HSE06 predicts that a Si atom (bonded to 1 O at 1.68 Å and 3 Si at 2.36 to 2.39 Å; 1.7 Å from the defect's centre; 2.5 Å into the Si from the interface) at a regular Si-Si bond with added 2 H (charge 0; 1.3 Å into the Si from the interface) in a stack of model 2 of the SiO₂/Si(001) interface (remark: one small model of the interface; atoms move off their sites; the named bond stays whole, and another breaks) has an intrinsic-atomic-orbital (IAO) charge of Si (ground state) of 0.46 e.
HSE06 predicts that a Si atom (bonded to 4 O at 1.62 to 1.63 Å; 5.8 Å into the amorphous SiO2 from the interface) in a stack of SiO₂/4H-SiC(112̄0) system with nitrogen incorporation (remark: one small model of the interface) has an intrinsic-atomic-orbital (IAO) charge of Si (ground state) of 1.85 e.